Q: What does DFT (LDA) give for the neutral nitrogen vacancy (site 2 of 4) in Sc₂YInN₄ (space group #25) (32-atom cell) (remark: doubtful)?
A: The net spin magnetic moment per cell is 0.000 Bohr magnetons and the max. atomic spin moment ms is 0.000 Bohr magnetons.

Q: What does PBEsol+D3(BJ) give for a silver substitutional on zinc (site 3 of 3) in ordered Mg₀.₄Zn₀.₆O (space group #8) (1 in 9) (remark: doubtful: the moment doesn't fit the electron count, so bands are partly filled on this k-mesh)?
A: The net spin magnetic moment per cell is 0.750 Bohr magnetons and the max. atomic spin moment ms is 0.211 Bohr magnetons.

Q: What does DFT (LDA) give for a gallium substitutional on germanium in Ge₃N₄ (space group #220) (1 in 12)?
A: The net spin magnetic moment per cell is 1 Bohr magnetons and the max. atomic spin moment ms is 0.103 Bohr magnetons.

Q: What does DFT-PBEsol give for a phosphorus substitutional on oxygen (next to 1 W) in ordered W₀.₅Mo₀.₅O₃ (space group #103) (1 in 24) (remark: doubtful: the moment doesn't fit the electron count, so bands are partly filled on this k-mesh)?
A: The net spin magnetic moment per cell is 1.445 Bohr magnetons and the max. atomic spin moment ms is 0.614 Bohr magnetons.

Q: What does PW91 give for an antimony substitutional on tellurium (site 2 of 2) in a sheet of ordered GeTe₀.₇₅Se₀.₂₅ (16.7% Sb) (remark: doubtful)?
A: The net spin magnetic moment per cell is 0.019 Bohr magnetons and the max. atomic spin moment ms is 0.006 Bohr magnetons.

Task: estimate the HSEsol result for a cadmium substitutional on bismuth in a sheet of BiSbSeTe₂ (1 in 4) (remark: doubtful).
Answer: net spin magnetic moment per cell 0.004 Bohr magnetons and max. atomic spin moment ms 0.001 Bohr magnetons

Q: What does r²SCAN+rVV10 give for a lead substitutional on manganese in TaMnSe₂Te₂ (space group #187) (1 in 4) (remark: not the ground state; doubtful)?
A: The net spin magnetic moment per cell is 9.332 Bohr magnetons.

Q: What does DFT (r2SCAN) give for an antimony substitutional on tellurium in AlNaSTe (space group #25) (1 in 8)?
A: The net spin magnetic moment per cell is 1 Bohr magnetons and the max. atomic spin moment ms is 0.284 Bohr magnetons.

Q: What does DFT-PBEsol give for a nitrogen substitutional on oxygen (next to 3 Mg and 3 Zn) in ordered Mg₀.₅Zn₀.₅O (space group #12) (1 in 16)?
A: The net spin magnetic moment per cell is 1 Bohr magnetons and the max. atomic spin moment ms is 0.279 Bohr magnetons.

Task: estimate the r²SCAN+rVV10 result for a fluorine substitutional on oxygen (2-fold site) in MgSr₂BaGe₂O₈ (space group #164) (1 in 16) (remark: doubtful).
Answer: net spin magnetic moment per cell 1 Bohr magnetons and max. atomic spin moment ms 0.121 Bohr magnetons

Task: estimate the DFT-PBE result for a nitrogen substitutional on oxygen (site 2 of 3) in Al₂O₃ (space group #160) (under -2% of biaxial strain in the (0001) plane, 8.33% N).
Answer: net spin magnetic moment per cell 0.999 Bohr magnetons and max. atomic spin moment ms 0.467 Bohr magnetons

Q: What does r²SCAN+D3(BJ)-ATM give for the neutral scandium vacancy (site 2 of 3) in ordered In₀.₅Sc₀.₅N (space group #8) (36-atom cell)?
A: The net spin magnetic moment per cell is 3 Bohr magnetons and the max. atomic spin moment ms is 0.617 Bohr magnetons.

Q: What does DFT-PBEsol give for a neutral F interstitial in CaF2 (space group I4/mmm) (under +1.5% of biaxial strain in the (001) plane, 24-atom cell)?
A: The net spin magnetic moment per cell is 1 Bohr magnetons and the max. atomic spin moment ms is 0.424 Bohr magnetons.

Q: What does DFT-PBEsol give for a calcium substitutional on yttrium in AlYO₃ (space group #74) (1 in 8) (remark: doubtful)?
A: The net spin magnetic moment per cell is 0.307 Bohr magnetons and the max. atomic spin moment ms is 0.021 Bohr magnetons.

Q: What does DFT (r2SCAN) give for Ga substituting for Si (site 3 of 3) in SiO2 (space group C2) (1 in 8)?
A: The net spin magnetic moment per cell is 1 Bohr magnetons and the max. atomic spin moment ms is 0.185 Bohr magnetons.

Task: estimate the DFT-PBEsol result for a tin substitutional on gold in AuNaF₄ (space group #140) (1 in 4).
Answer: net spin magnetic moment per cell 0.999 Bohr magnetons and max. atomic spin moment ms 0.557 Bohr magnetons

Task: estimate the DFT-PBEsol result for Ge substituting for As (site 2 of 7) in In6Ga2PAs7 (space group Pm) (1 in 14) (remark: doubtful).
Answer: net spin magnetic moment per cell 0.482 Bohr magnetons and max. atomic spin moment ms 0.060 Bohr magnetons

Task: estimate the WC result for a lead substitutional on silver in BiAgCs₂F₆ (space group #225) (1 in 4) (remark: doubtful).
Answer: net spin magnetic moment per cell 0.231 Bohr magnetons and max. atomic spin moment ms 0.058 Bohr magnetons

Task: estimate the DFT-PBEsol result for a lithium substitutional on cadmium in CdNaP (space group #186) (1 in 8) (remark: doubtful).
Answer: net spin magnetic moment per cell 0.145 Bohr magnetons and max. atomic spin moment ms 0.016 Bohr magnetons

Task: estimate the DFT-PBEsol result for the neutral lead vacancy (site 1 of 2) in ordered K₀.₅Na₀.₅Li₃PbO₄ (space group #1) (36-atom cell).
Answer: net spin magnetic moment per cell 4 Bohr magnetons and max. atomic spin moment ms 0.728 Bohr magnetons

Task: estimate the DFT (LDA) result for a neutral Se-on-W antisite (next to 6 Se) in WMoSe3Te (space group P3m1) (36-atom cell).
Answer: net spin magnetic moment per cell 0.004 Bohr magnetons and max. atomic spin moment ms 0.001 Bohr magnetons

Task: estimate the DFT (r2SCAN) result for neutral antisite germanium on the iodine sublattice (site 2 of 2) in TlGeI₃ (space group #63) (30-atom cell).
Answer: net spin magnetic moment per cell 1 Bohr magnetons and max. atomic spin moment ms 0.175 Bohr magnetons

Task: estimate the DFT-PBEsol result for a bismuth substitutional on magnesium in MgF₂ (space group #74) (1 in 8).
Answer: net spin magnetic moment per cell 1 Bohr magnetons and max. atomic spin moment ms 0.323 Bohr magnetons

Q: What does revPBE+D3(BJ) give for a selenium substitutional on bromine in vacancy-ordered double perovskite SnCs₂Br₆ (16.7% Se)?
A: The net spin magnetic moment per cell is 1 Bohr magnetons and the max. atomic spin moment ms is 0.478 Bohr magnetons.

Task: estimate the DFT-PBEsol result for C substituting for N in a sheet of BN (1 in 16).
Answer: net spin magnetic moment per cell 1 Bohr magnetons and max. atomic spin moment ms 0.209 Bohr magnetons

Q: What does revPBE+D3(BJ) give for Si substituting for P in AlP (space group I-4m2) (under -0.8% of biaxial strain in the (001) plane, 1 in 27) (remark: doubtful: the moment doesn't fit the electron count, so bands are partly filled on this k-mesh)?
A: The net spin magnetic moment per cell is 0.501 Bohr magnetons and the max. atomic spin moment ms is 0.191 Bohr magnetons.

Task: estimate the DFT (r2SCAN) result for a neutral F interstitial in rutile ZnF2 (space group P42/mnm) (24-atom cell).
Answer: net spin magnetic moment per cell 1 Bohr magnetons and max. atomic spin moment ms 0.443 Bohr magnetons

Task: estimate the DFT (r2SCAN) result for the neutral molybdenum vacancy (site 1 of 4) in ordered MoS₁.₂₅Te₀.₇₅ (space group #156) (36-atom cell) (remark: doubtful).
Answer: net spin magnetic moment per cell 0.277 Bohr magnetons and max. atomic spin moment ms 0.058 Bohr magnetons

Task: estimate the DFT-PBE result for an oxygen substitutional on nitrogen in wurtzite AlN (space group #186) (1 in 24) (remark: doubtful).
Answer: net spin magnetic moment per cell 0.099 Bohr magnetons and max. atomic spin moment ms 0.004 Bohr magnetons

Q: What does DFT-PBEsol give for the neutral carbon vacancy (next to 3 C and 1 Si) in SiC₃ (space group #160) (under -0.75% of biaxial strain in the (0001) plane ({111} on the underlying cubic axes), 28-atom cell) (remark: doubtful: the moment doesn't fit the electron count, so bands are partly filled on this k-mesh)?
A: The net spin magnetic moment per cell is 0.679 Bohr magnetons and the max. atomic spin moment ms is 0.044 Bohr magnetons.

Q: What does DFT-PBE give for a lanthanum substitutional on strontium in cubic TiSrO₃ (space group #221) (1 in 8) (remark: doubtful)?
A: The net spin magnetic moment per cell is 0.109 Bohr magnetons and the max. atomic spin moment ms is 0.014 Bohr magnetons.

Q: What does HSE06+D3(BJ) give for the neutral arsenic vacancy (next to 6 Na and 3 Sr) in SrNaAs (space group #189) (27-atom cell) (remark: doubtful)?
A: The net spin magnetic moment per cell is 1 Bohr magnetons.